Calculations on a Si atom (bonded to 1 N at 1.82 Å and 3 Si at 2.35 to 2.43 Å; bonded to the added N; 5.0 Å into the Si from the interface) at N on Si's site with added H (charge 0; 3.5 Å into the Si from the interface) in a stack of Si(001)–SiO₂ interface with HSE06 (remark: one small model of the interface) yield an intrinsic-atomic-orbital (IAO) charge of Si (ground state) of 0.42 e. With HSE06, we obtain for a Si atom (bonded to 1 O at 1.65 Å and 3 C at 1.87 to 1.91 Å; 0.7 Å into the 4H-SiC from the interface at the Si face (0001) of 4H-SiC) in a stack of 4H-SiC/SiO₂ heterostructure formed on the polar faces (model no. 4) (remark: one small model of the interface) an intrinsic-atomic-orbital (IAO) charge of Si (ground state) of 1.28 e.